Si DB with Si_2O backbonding near the HfSiO₄/Si(001) interface, 0.7 Å into the Si from interface 1, the upper (001) face of Si against HfSiO4, total charge +1, reaction: Si-H + H on an anion → bare Si + H2 by HSE06 + transition-state theory with a kT/h prefactor (remark: one path at one site in one model; this method missed its lab check) → log10 of the zero-point-corrected reverse rate per second (at 125 °C) 11.0, log10 of the zero-point-corrected reverse rate per second (at 400 °C) 12.0
α-In₂Se₃-type AlInS₃ QL, atomic order S-Al-S-In-S (bottom first), the polar form is the one with its fourfold metal below, in a form with sixfold metals and the middle anion off-centre, on the polar form's lattice by DFT-PBEsol (remark: not checked against measurements) → energy relative to the polar form 79.97 meV per 5-atom cell
fluorine-terminated β-phase Ga₂O₃(010), terminal F 2.9 nm⁻², bridging F 8.7 nm⁻², etch step *GaF2 + *O + HF(g) + H2O(g) → *GaF2-F + *O-H + H2O(g) (HF splitting its H-F bond over GaF2 and O, with H2O as the proton's relay), at a site with one Ga that starts bonded to F at 1.75, F at 1.99, O at 1.87, O at 1.87 and O at 2.05 Å, 1.37 nm² cell by r²SCAN+rVV10 (remark: not checked against measurements; a barrierless path may exist; a higher saddle may lie on the way; the surface is metastable, as it has a lower form) → activation barrier (from the adsorbed state) 1.38 eV, transition-state energy (relative to the separated reactants) -1.44 eV, overall barrier (largest rise from any state to a later one, desorption included) 2.22 eV
3C-SiC (F-43m), C–vacancy complex (C_Si–Va_Si), ground-state configuration in each charge state by DD-r²SCAN (remark: the spin is unsure; not checked against measurements) → relaxation volume (charge -1, Fermi level at the valence band top) -7.3 Å³, relaxation volume (charge -1, Fermi level at the conduction band bottom) -7.0 Å³, slope of the formation energy with tensile biaxial strain in the (001) plane (charge -1, Fermi level at the valence band top, minimum over orientations) 90 meV/%, slope of the formation energy with tensile biaxial strain in the (001) plane (charge -1, Fermi level at the valence band top, maximum over orientations) 171 meV/%, slope of the formation energy with tensile strain under uniaxial stress along [110] (charge -1, Fermi level at the valence band top, minimum over orientations) 20 meV/%, slope of the formation energy with tensile strain under uniaxial stress along [110] (charge -1, Fermi level at the valence band top, maximum over orientations) 102 meV/%
amorphous In-Ga-Zn oxide (In:Ga:Zn = 5:1:6), Zn atom (bonded to 5 O; 3.57 Å from the defect) at an O vacancy holding two H (charge 0; as two H on metals; the missing O was bonded to 4 Zn; nearest metals Zn at 1.9 Å, Zn at 1.9 Å, Zn at 1.9 Å, Zn at 2.2 Å and Ga at 3.5 Å) by DFT (r2SCAN) (remark: not checked against measurements; a learned potential made the glass; with the core hole its sign may differ) → initial-state Zn 1s binding-energy shift (relative to its element's mean in the defect-free film) 0.07 eV, initial-state Zn 1s binding-energy shift (relative to the same atom without the defect) -0.01 eV
(0001) Al₀.₂₅Ga₀.₇₅N capped with Al₂O₃, O atom (bonded to 2 Al at 1.77 Å and 1 Ga at 2.01 Å; 2.3 Å from the defect's centre; 0.9 Å into the amorphous Al2O3 from the interface at the Ga face (0001) of Al0.25Ga0.75N) at interstitial H (charge -1; 0.3 Å into the amorphous Al2O3 from the interface at the Ga face (0001) of Al0.25Ga0.75N) in a stack by PBEsol ΔSCF on HSE06 geometries (remark: atoms' shifts narrowly missed their lab check; one small model of the interface; the glass has partly ordered) → core-level O 1s binding-energy shift (relative to the mean line inside the amorphous Al2O3 without the defect) -0.90 eV, initial-state part of the O 1s shift (relative to the mean line inside the amorphous Al2O3 without the defect) -0.58 eV, final-state (screening) part of the O 1s shift (relative to the mean line inside the amorphous Al2O3 without the defect) -0.32 eV
wurtzite AlN, S–Sc complex (S_N–Sc_Al), charge 0, spin 1/2, about Cs symmetry, nucleus: N with 3 Al at 1.83 to 1.85 Å and 1 Sc at 2.14 Å, 2.14 Å from the atom with the most spin by PBEsol on HSE06 geometries → isotropic ¹⁴N hyperfine coupling a 0.08 MHz, axial ¹⁴N hyperfine coupling b (A∥ = a + 2b) 1.14 MHz, quadrupole coupling eQVzz/h of ¹⁴N -0.70 MHz, net spin on the atom (in its Voronoi cell) 0.032 electrons
hydroxylated monoclinic ZrO2(001), with 7.5 bridging OH per nm², O atom (in C7H12HfNO; bonded to H and Hf, and to Zr of the surface) of the adsorbed product of the step O-Hf(C5H5)(NMe2)2* + H2O → O-Hf(C5H5)(NMe2)(OH)* + HNMe2 (earlier: HfCp(NMe2)3 binds at O-H and loses NMe2 as HNMe2), coverage 0.93 per nm² by PBEsol ΔSCF on r²SCAN+rVV10 geometries (remark: its lab check passed, but had no case like this; the product may have lower forms) → core-level O 1s binding energy (from the vacuum level of the adsorbate-free surface, calibrated to one measured line) 536.82 eV, core-level O 1s binding-energy shift (relative to the substrate's own line) 1.69 eV
intermediate in the aqueous cleavage of the Si-Si bond of SiH(SiH3)2-SiH3 (a cluster model of silicon) by HF, 4 further explicit waters, etchant at 1 mol/L, associative path; at this point: adduct by B3LYP-D4/C-PCM → Si-Si distance (bond to the leaving group) 2.470 Å, Si-F distance (new bond) 1.924 Å, angle between the new bond and the bond to the leaving group 177 degrees
bulk BAs (F-43m) in which 1.56% of the arsenic sites are occupied by sulfur (impurity density 5.7×10²⁰ cm⁻³), neutral dopants arranged periodically, fixed undoped r2SCAN cell, without spin-orbit interaction by TASK on r²SCAN geometries (remark: not checked against measurements) → band velocity relative to the undoped band's (corrected for the array's band folding, at the Fermi surface) 0.94, spectral weight kept by the unfolded band (at the Fermi surface) 84 %, share of the band on S (at the Fermi surface) 6.1 %, share of the band on the replaced atom before doping (at the Fermi surface) 0.9 %
short-circuited Re(0001)/Pca2_1-ZrO₂(001)/Re(0001) heterostructure, 8 cation monolayers, misfit taken up by straining the hcp Re, atomically abrupt interfaces, no domain walls, polarization referred to the cubic fluorite structure by r²SCAN+rVV10 (remark: this method missed its lab check; the electrode is strained by up to 6.0%; includes any change in the interface's bonding) → change in the electron barrier on polarization switching (pointing away from the electrode minus toward it) -0.90 eV, effective screening length -0.062 Å
clean (10-10) surface of GaN, Si atom (in H4Si2; bonded to 2 H and Si, and to N of the surface; one of 2 alike) of reacted Si2H6 (split into H4Si2 (on N) and 2 × H (on Ga)), coverage = 1.01/nm2 by r²SCAN on r²SCAN+rVV10 geometries (remark: other products may be lower) → Bader charge of Si (ground state) 2.02 e, Bader charge of Si (with the core hole, counting its charge) 1.16 e, adsorbate's gain of Bader electrons with the core hole (which overstates the charge transfer) 0.53